First-principles data

r2SCAN+rVV10 run on orthorhombic Al3Pt (010) surface (Pnma, #62), 11.5 Å film finished: surface formation energy = 1.7 J/m2
r2SCAN run on VPd2Au2 (I4/mmm), (110) surface, 7.8 Å film finished: average nearest-neighbor distance ⟨d_NN⟩ = 2.636 angstrom, height difference between the highest and lowest nuclei in the film = 6.196 angstrom, shortest interatomic distance = 2.438 angstrom
r2SCAN run on rhombohedral PdFeLa2O6 (11-20) surface (R-3, #148), 5.6 Å film (remark: not the ground state) finished: average nearest-neighbor distance ⟨d_NN⟩ = 1.980 angstrom, height difference between the highest and lowest nuclei in the film = 4.776 angstrom, shortest interatomic distance = 1.756 angstrom
vdW-DF-C09 run on HfVAl2 (P4/mmm), neutral C interstitial, 32-atom cell, from the pure elements (remark: doubtful: it includes the strain energy of another functional's geometry) finished: E_f = -0.3 eV
PBEsol run on monoclinic Ba4Si2Te7S (Pm, #6) (remark: doubtful) finished: hole effective mass m_h* harmonically averaged over directions = 0.960 m0
PBEsol+D3(BJ) run on orthorhombic ordered GaP0.4Sb0.6 (100) surface (Imm2, #44), 6.2 Å film (remark: doubtful: it includes the strain energy of another functional's geometry) finished: surface formation energy = 0.9 J/m2
PBEsol run on cubic TaGe (001) surface (P2_13, #198), 10.2 Å film finished: electron work function = 4.2 eV
SCAN+rVV10 run on SrGe, (001)-oriented slab, about 10 Å thick, with Y for the outermost Sr finished: electron work function = 3.3 eV
SevenNet-l3i5 (machine-learned potential) run on tetragonal CuCo4Ti5 (110) surface (P4/mmm, #123), 8.3 Å film finished: surface formation energy = 1.4 J/m2
BLYP run on NiAs-type BaO (P63/mmc) finished: calculated minimum direct band gap = 2.600 eV [measured: BaO (NaCl type, Fm-3m): smallest direct gap = 3.98 eV (single crystal, 2 K, direct gap at X point)]
LDA run on tetragonal TiScO (110) surface (P4/nmm, #129), 6.6 Å film finished: density of states within about 0.2 eV of the Fermi energy = 0.891 states/eV per atom
LDA run on D019 Co3Mo, iridium incorporated on the molybdenum sublattice (Ir_Mo), 1 in 6 finished: density of states within about 0.4 eV of the Fermi energy = 1.193 states/eV per atom, spin polarization ratio near the Fermi energy = 1.30 %, net μ_spin per cell = 6.213 μB, maximum atom-resolved spin moment = 0.416 μB
r2SCAN run on orthorhombic AuKRbBr4 (Pmmm, #47) finished: calculated density = 4.222 g/cm3, average nearest-neighbor distance ⟨d_NN⟩ = 2.833 angstrom, lattice parameter a = 4.385 angstrom, unit-cell edge length b = 7.459 angstrom, unit-cell edge length c = 7.710 angstrom, mean separation ⟨d⟩ between potassium and its 8 closest neighbors = 3.413 angstrom
LDA run on tetragonal Ru3WSi2 (110) surface (P4/mmm, #123), 8.1 Å film finished: electron work function = 5.0 eV
HSEsol run on Bi2Sc2Sb2Te9, nanosheet finished: VBM depth below vacuum = 5.6 eV
HSE06 run on Rb2TeAt6 (I4/m), (101) surface, 13.5 Å film finished: surface formation energy = 0.0 J/m2